DFT results

an isolated pair of neutral K and Cr atoms, lowest electronic state found, relative to the separate atoms
functional: scalar-relativistic MP2
remark: not checked against measurements; less sure, as one determinant describes the pair poorly
interaction energy ΔE$_{int}$ at 2 Å: 2.194 eV
interaction energy ΔE$_{int}$ at 2.2 Å: 1.125 eV
interaction energy ΔE$_{int}$ at 2.4 Å: 0.470 eV
interaction energy ΔE$_{int}$ at 2.6 Å: 0.054 eV
interaction energy ΔE$_{int}$ at 2.8 Å: -0.198 eV

surface-bound Al(CH$_{3}$)$_{3}$ on aluminum-terminated Al$_{3}$Ti(110)
functional: rev-vdW-DF2
remark: this method missed its lab check; some starts fell apart, so it may be short-lived
adsorption energy ΔE$_{ads}$ (exothermic negative): -0.94 eV
formation energy E$_{f}$ with respect to solid aluminum and gaseous CH$_{4}$ and H$_{2}$: 1.07 eV

H-terminated Ge(100)-(2×1) with one H per dimer atom, reaction Ge-H* + AlMe2(OiPr) → Ge-AlMe(OiPr)* + CH4 (ligand exchange on a hydrogen-ended surface), periodic surface cell, 1.28 nm²
functional: ωB97M-V//r2SCAN+rVV10
remark: not checked against measurements
activation barrier from the adsorbed state: 1.32 eV
apparent activation energy (TS relative to the separated reactants): 0.64 eV
reverse activation barrier measured from the adsorbed final state: 1.89 eV
overall barrier height, largest energy difference between any state and a later, higher one, counting desorption: 1.32 eV

SiHF(a) → SiH(a) + F(a) on the Si-terminated (112) face of the tetragonal polymorph of WSi$_{2}$
functional: RPBE//rev-vdW-DF2
remark: the surface itself rearranges
transition-state energy relative to the adsorbed reactant: 0.67 eV

amorphous indium-gallium oxide (2:1 In:Ga), O atom (bonded to 1 In and 3 Ga; 3.82 Å from the defect) at an O vacancy (charge +2; the missing O was bonded to 3 In and 1 Ga; nearest metals In at 2.1 Å, Ga at 2.1 Å, In at 2.4 Å, In at 2.7 Å and Ga at 3.1 Å)
functional: DFT-r2SCAN
remark: not checked against measurements; a learned potential made the glass; without the cell's charged background, about 0.2 eV higher per unit of positive charge; with the core hole its sign may differ
initial-state O 1s binding energy relative to the average for oxygen in the defect-free film: 0.85 eV
O 1s BE shift (initial state only, same atom, defective minus pristine): 0.38 eV

low quartz (SiO$_{2}$), carbon substitutional on silicon (CSi), +1 charge state, S = 1/2, symmetry close to C1
functional: r2SCAN on HSE06 geometries
net spin magnetization summed over all C sites: 0.00 electrons
net spin magnetization summed over all O sites: 1.01 electrons
net spin magnetization summed over all Si sites: -0.01 electrons

layered hexagonal (held flat) GaN with B on 8.33% of the cation sites, clamped to the wurtzite phase's (0001) plane at -2% biaxial strain, one quasi-random Ga44B4N48 cell
functional: DFT (LDA)
remark: not checked against measurements
lattice constant a: 3.039 Å
c-axis lattice parameter: 5.651 Å

otherwise H-covered Si(110), band of the Si-H stretch of SiH bonded to three Si (2 modes per cell) at the reacting site after the step Cl* + H* → HCl(g) (at two bonded surface atoms (Si-Cl and Si-H)), 1.3 nm² cell
functional: r2SCAN+rVV10
remark: the product may have lower forms
average bond length for the stretching mode: 1.496 Å
longitudinal interatomic force constant (Cartesian IFC) of the bond: 15.7 eV/Å²